Computed values

When Rb2SBr4I2 (#12) is calculated with r2SCAN, the average S-site bond length (6 nearest neighbors) is 2.589 Å. We ran PBEsol on InSbS4 (#12) and found that its average S-site bond length (6 nearest neighbors) is 3.056 Å.